Ga3N2As (space group P3m1) (+1% biaxial (0001) strain at constant perpendicular cell length) was studied in PBEsol, where its density of states within about 0.2 eV of the Fermi energy equals 0.127 states/eV per atom, its E(ε) − E(0) equals 1.862 meV atom⁻¹ and its average in-plane normal stress (+ tensile, − compressive) equals 2.617 GPa. Within PBEsol, Ti3NiSi4 (titanium nickel silicide) (space group Pm) ((001) plane strained biaxially by +2.25%) is found to have a density of states within about 0.2 eV of the Fermi energy of 0.499 states/eV per atom, an E(ε) − E(0) of 5.506 meV atom⁻¹ and an average in-plane normal stress (+ tensile, − compressive) of 2.887 GPa. Within SCAN, ScPb2PTe6 (space group Fm-3m) is found to have a density of states within about 0.2 eV of the Fermi energy of 0.430 states/eV per atom. Experiment gives unstrained YVO3 (phase not stated) an ordered moment of 1 μB (for V, C-type phase between 77 and 116 K, noncollinear, neutron scattering). YVO3 (yttrium vanadium oxide) (space group Imma) (uniaxial strain ∥ [010]: -2%) was studied in PBE, where its density of states within about 0.2 eV of the Fermi energy equals 0.544 states/eV per atom, its spin polarization around the Fermi energy equals 99.89 % and its maximum local spin moment equals 1.756 Bohr magnetons. Within PBEsol, Fe2PtPd (space group P4/mmm) is found to have a density of states within about 0.2 eV of the Fermi energy of 0.662 states/eV per atom, a mean Fermi speed of 4.677 10⁵ m/s, a spin polarization around the Fermi energy of -50.93 % and a maximum local spin moment of 2.913 Bohr magnetons. Within r2SCAN, Cu5FBr4 (space group I4/mmm) (P = 6 GPa) is found to have a density of states within about 0.2 eV of the Fermi energy of 0.034 states/eV per atom. Within PW91, MoGa intermetallic (space group P4/mmm) (P = 3 GPa) is found to have a density of states within about 0.2 eV of the Fermi energy of 0.903 states/eV per atom and a mean Fermi speed of 5.588 10⁵ m/s. Hf2P (space group P-62m) (+3% biaxial strain in the (0001) plane) was studied in MS2, where its density of states within about 0.2 eV of the Fermi energy equals 0.880 states/eV per atom.